Computed values

r²SCAN run on amorphous gallium zinc oxide with an atomic Ga:Zn ratio of 1:5, Zn atom (neighbours O at 1.93, 1.95, 1.96 and 2.02 Å; nearest metal Ga at 2.93 Å; 2.79 Å from the defect) at an O vacancy (charge +1; the missing O was bonded to 1 Ga and 2 Zn; nearest metals Ga at 1.8 Å, Zn at 2.0 Å, Zn at 2.7 Å, Zn at 2.8 Å and Zn at 2.8 Å) (remark: a learned potential made the glass; this form is never the stable one in HSE06) finished: s-projected atomic spin population (PAW sphere) = -0.003 electrons, atomic p spin population (PAW sphere) = -0.003 electrons, d spin density integrated over the atom's PAW sphere = 0.003 electrons
LAK on r2SCAN geometries run on amorphous In-Ga-Zn oxide (In:Ga:Zn = 3:2:1), In atom (neighbours O at 2.09, 2.13, 2.15, 2.18 and 2.19 Å; nearest metal In at 3.24 Å; 2.34 Å from the defect) at an O vacancy (charge +1; the missing O was bonded to 3 In; nearest metals In at 2.1 Å, In at 2.2 Å, In at 2.3 Å, Ga at 3.0 Å and Ga at 3.4 Å) (remark: a learned potential made the glass; it may ionize in a larger cell; this form is never the stable one in HSE06) finished: s-projected atomic spin population (PAW sphere) = 0.005 electrons, atomic p spin population (PAW sphere) = 0.004 electrons, d spin density integrated over the atom's PAW sphere = 0.004 electrons
LAK on r2SCAN geometries run on amorphous oxide with a metal composition of In:Ga:Zn = 2:1:1, Ga atom (neighbours O at 1.83, 1.87, 1.87 and 1.92 Å; nearest metal In at 2.94 Å; 2.84 Å from the defect) at an O vacancy holding two H (charge +1; as two H on metals; the missing O was bonded to 1 In, 1 Ga and 1 Zn; nearest metals Zn at 1.7 Å, Ga at 2.0 Å, In at 2.3 Å, Ga at 2.8 Å and Zn at 3.6 Å) (remark: a learned potential made the glass; the structure isn't a minimum in HSE06; this form is never the stable one in HSE06) finished: s-projected atomic spin population (PAW sphere) = -0.002 electrons, atomic p spin population (PAW sphere) = -0.003 electrons, d spin density integrated over the atom's PAW sphere = 0.001 electrons
LAK on r2SCAN geometries run on amorphous In-Ga-Zn oxide (In:Ga:Zn = 3:1:1), O atom (neighbours Zn at 1.96 Å (which has 4 O), Zn at 2.06 Å (4 O), In at 2.10 Å (6 O), In at 2.21 Å (7 O); H at 2.28 Å; 2.28 Å from the defect) at interstitial H (charge 0; as H on metal; nearest metals Zn at 1.7 Å, Zn at 2.0 Å, In at 2.9 Å, In at 3.0 Å and In at 3.2 Å) (remark: a learned potential made the glass; the structure isn't a minimum in HSE06; this form is never the stable one in HSE06) finished: s-projected atomic spin population (PAW sphere) = 0.004 electrons, atomic p spin population (PAW sphere) = 0.076 electrons